DFT results

[HSE06] (110)-oriented AuMn2Zr3 surface in P4/mmm, t_film = 8.9 Å (remark: doubtful: it includes the strain energy of another functional's geometry): surface energy = 0.8 J/m^2